Computed values

- Lu2Ge2O7 (space group C2/m), S substituting for O (site 3 of 3), 1 in 21: MACE-MPA-0 (machine-learned potential) ΔE_sub 3.32 eV
- Ta-Pd compound Ta2Pd (space group Fmmm): DFT-PBEsol theoretical energy gap 0.00 eV
- BaLa3 (space group P4/mmm): PET-OMAD-S (machine-learned potential) (remark: doubtful: it relaxed to a cell whose proportions differ from the given one's by over 8%) Hill shear modulus 5.86 GPa, E_VRH 15.64 GPa, second-order elastic constant C11 26.16 GPa, second-order elastic constant C12 9.70 GPa, second-order elastic constant C13 12.60 GPa, second-order elastic constant C33 19.98 GPa
- TiAl3-type Pd3In (space group I4/mmm), platinum incorporated on the palladium sublattice (site 1 of 2), substitution level 1/24: DFT (r2SCAN) cell length a 4.118 Å, length of lattice vector c 7.548 Å, average bond length at the dopant site (12 nearest neighbors) 2.831 Å, change in cell volume per atom 0.092 %
- FeNiSnO4 (space group Imma): PBEsol+DMFT largest long-lived d-shell local moment in the paramagnetic state 3.850 μ_B, maximum equal-time d-shell moment 3.870 μ_B
- HgZn7SeTe7 (space group Pm), neutral tellurium vacancy (site 2 of 7), 32-atom simulation cell: DFT (r2SCAN) average nearest-neighbor outward relaxation at the defect site -0.080 Å, maximum displacement of a host atom from its unrelaxed position 1.113 Å
- bismuth sulfobromide (space group P21/m): RS-DDH theoretical largest energy gap near the Fermi level 2.256 eV, theoretical occupied-unoccupied gap 2.256 eV; vs experiment: BiSBr (Pnma): optical gap = 1.96 eV (optical absorption)
- Pd6AgAl2 (space group Fmmm): DFT-PBEsol average volume per atom 14.5 Å^3/atom
- CsAgCl2 (cesium silver chloride) (space group P4/nmm), (100) face, slab thickness = 12.4 Å: mBEEF ionisation energy 5.60 eV
- Cs3ClBr2(10-10) surface (space group P-3m1), slab thickness = 8.7 Å: vdW-DF3-opt2 electron affinity χ 2.25 eV
- Pt-Ag compound Pt2Ag (space group P21/m), (100) face, slab thickness = 8.1 Å: HISS+SOC theoretical energy gap 0.00 eV
- SrLaIr2Ga2 (space group P-3m1), (11-20) surface, 4.3 Å film: HSEsol theoretical energy gap 0.00 eV
- Ti-Pd-Ni-Sn compound TiPdNiSn (space group F-43m), (110) face, slab thickness = 6.6 Å: WC (remark: doubtful: it includes the strain energy of another functional's geometry) surface formation energy 1.60 J/m^2
- Mg2MnCl6 (magnesium manganese chloride), 2D form: vdW-DF largest local spin magnetic moment μ_spin 4.619 μ_B
- La2Y2O (lanthanum yttrium oxide) (space group P4/mmm), neutral yttrium on the lanthanum site, relative to the pure elements, supercell of 30 atoms: hybrid DFT (HSE06) (remark: doubtful: it includes the strain energy of another functional's geometry) energy of formation 0.28 eV
- Nb-Ni-Al compound NbNi2Al5 (space group I4/mmm): DFT (r2SCAN) average volume per atom 13.8 Å^3/atom
- cobalt(0001) surface (space group P6/mmm), slab thickness = 6.4 Å: hybrid DFT (HSE06) theoretical energy gap 0.00 eV; vs experiment: bulk Co (phase not stated): band gap = 0 eV (a metal, no gap)
- Nb4WCr3N4 (niobium tungsten chromium nitride) (space group P4mm), neutral niobium vacancy (site 2 of 4), relative to the pure elements, supercell of 48 atoms: r2SCAN+rVV10 energy of formation 3.68 eV
- Ir-Co-Zn compound Ir2CoZn, slab model of the (110) surface, t ≈ 8 Å, outermost Co atoms replaced with Ni: DFT (r2SCAN) (remark: doubtful) workfunction 5.07 eV
- Ag2CdSiSe3Te (space group Cm), gallium incorporated on the cadmium sublattice, substitution level 1/4: hybrid DFT (HSE06) (remark: doubtful: it includes the strain energy of another functional's geometry) ΔE_sub 1.13 eV
- K2CuNiF6 (potassium copper nickel fluoride) (space group I4/mmm), zinc incorporated on the copper sublattice, substitution level 1/4: DFT-PBEsol ΔE_sub -2.11 eV
- Zr2TiS4Se2 (space group Cm): PET-MAD-S 1.6 (machine-learned potential) (remark: doubtful: it includes the strain energy of another functional's geometry) formation energy from the elements -1.62 eV atom⁻¹
- distorted-rutile niobium dioxide (space group I41/a), neutral oxygen vacancy (site 2 of 4), in the oxygen-rich limit, using a cell of 48 atoms: hybrid DFT (HSE06) (remark: doubtful: it includes the strain energy of another functional's geometry) energy of formation 6.63 eV
- ordered Sn0.25Ge0.125Si0.625 (space group P3m1), gallium incorporated on the germanium sublattice (site 2 of 2), substitution level 1/6: DFT (r2SCAN) ΔE_sub 0.10 eV
- Li2MoOF5 (space group Cm), neutral molybdenum on the lithium site, 27-atom simulation cell: CAM-B3LYP theoretical occupied-unoccupied gap 3.549 eV, total magnetic moment per cell 6 μ_B
- YFeGe (yttrium iron germanide) (space group I4/mmm), (100) face, slab thickness = 6.0 Å: hybrid DFT (HSE06) (remark: doubtful: it includes the strain energy of another functional's geometry) surface formation energy 1.43 J/m^2
- Ag5F4Br(100) surface (space group I4/m), slab thickness = 7.8 Å: HSEsol (remark: doubtful: the cells may differ in a second way, such as a distortion that only some of them made, so their differences needn't come from the stated change) theoretical minimum direct band gap 2.131 eV
- Ti-Al compound TiAl2 (space group I41/amd), magnesium incorporated on the titanium sublattice, doped with 12.5% magnesium: DFT-PBEsol average DOS within approximately ±0.4 eV of the Fermi level 0.454 states/eV per atom
- Mg-Pd-Au compound MgPdAu6 (space group I4/mmm), (100) face, slab thickness = 10.0 Å: hybrid DFT (HSE06) (remark: doubtful) average DOS within approximately ±0.2 eV of the Fermi level 0.270 states/eV per atom
- ordered Ta0.625Nb0.375C (space group P4/mmm), neutral niobium vacancy (site 1 of 2), 32-atom simulation cell: r2SCAN+SOC average DOS within approximately ±0.4 eV of the Fermi level 0.312 states/eV per atom
- Sn3S4Se2, neutral Se vacancy in a sheet, 36-atom cell: DFT (LDA) (remark: doubtful) total magnetic moment per cell 0.298 μ_B, largest local spin magnetic moment μ_spin 0.031 μ_B
- Ga3BN2As2 (space group Cm), neutral gallium vacancy (site 3 of 3), relative to the pure elements, supercell of 32 atoms: DFT (r2SCAN) energy of formation 1.02 eV